Simulation summary

Crystal	Symmetry	System	Method	Remark	In-P bond length (most elongated or least shortened bond) under a compressive strain of 14% [Å]	In-P bond length (most elongated or least shortened bond) under a compressive strain of 16% [Å]	In-P bond length (most elongated or least shortened bond) under a compressive strain of 18% [Å]	In-P bond length (most elongated or least shortened bond) under a compressive strain of 19% [Å]	In-P bond length (most elongated or least shortened bond) under a compressive strain of 20% [Å]	In-P bond length (most elongated or least shortened bond) under a compressive strain of 20.5% [Å]
cubic InP	F$\bar{4}$3m	under uniaxial compression along [110], all other stress components relaxed	r2SCAN meta-GGA	past the first instability in r2SCAN	2.530	2.525	2.522	2.524	2.529	2.531